DFT results

N-decorated O vacancy near the interface of amorphous Al2O3 on amorphous InGaZnO4, distance from interface 2 into the amorphous Al2O3: 1.4 Å / HSE06 hybrid DFT (remark: one site in one model; this method missed its lab check) / isotropic N-14 hyperfine coupling of the atom with the most spin (charge state 0) 19.4 MHz
an O vacancy with added N near the interface of amorphous HfO2 on amorphous InGa3Zn2O8, 0.1 Å into the amorphous HfO2 from interface 2 / HSE06 hybrid DFT (remark: one site in one model; this method missed its lab check) / isotropic N-14 hyperfine coupling of the atom with the most spin (charge state +2) 21.3 MHz
N-decorated O vacancy near the interface of amorphous HfO2 on amorphous In2O3, distance from interface 1 into the amorphous In2O3: 2.4 Å / HSE06 hybrid DFT (remark: one site in one model; this method missed its lab check) / isotropic N-14 hyperfine coupling of the atom with the most spin (charge state +3) 17.6 MHz
an O vacancy with added N near the interface of amorphous SiO2 on amorphous InGaZnO4 (model 2), 6.6 Å into the amorphous InGaZnO4 from interface 1 / HSE06 hybrid DFT (remark: one site in one model; this method missed its lab check) / isotropic N-14 hyperfine coupling of the atom with the most spin (charge state +4) 45.3 MHz
an O vacancy with added N near the interface of amorphous Al2O3 on amorphous InGa3Zn2O8, 5.2 Å into the amorphous Al2O3 from interface 1 / HSE06 hybrid DFT (remark: one site in one model; this method missed its lab check) / isotropic N-14 hyperfine coupling of the atom with the most spin (charge state 0) 25.6 MHz
Ga vacancy near the interface of Al2O3 on GaN(0001), d = 1.6 Å from interface 2 into GaN, (000-1) N-face of GaN abutting Al2O3, NN: 4 N / HSE06 hybrid DFT (remark: one site in one model; the defect moves or rebonds away from this site; this method missed its lab check) / isotropic N-14 hyperfine coupling of the atom with the most spin (charge state +4) 29.6 MHz
near-interface N dangling bond back-bonded to three Ga atoms in Al2SiO5/GaN(0001), interface 2 (Al2SiO5 on N-polar GaN(000-1)), 1.2 Å into the GaN / HSE06 hybrid DFT (remark: one site in one model; this method missed its lab check) / isotropic N-14 hyperfine coupling of the atom with the most spin (charge state 0) 33.9 MHz
substitutional N on an O site with added H near the amorphous HfO2/amorphous In3GaZn2O8 interface, distance from interface 1 into the amorphous In3GaZn2O8: 6.4 Å / HSE06 hybrid DFT (remark: one site in one model; the passivant doesn't stay bonded at the defect; this method missed its lab check) / isotropic N-14 hyperfine coupling of the atom with the most spin (charge state +1) 25.5 MHz